## Sc2Ga9Al (P4/mmm)
r2SCAN results
resistivity times mean free path along worst axis: 13.9 ×10⁻¹⁶ Ω m²

## RbTl2CuO2 (Pnnm)
r2SCAN+rVV10 results
distance to the next valence band: 0.00 eV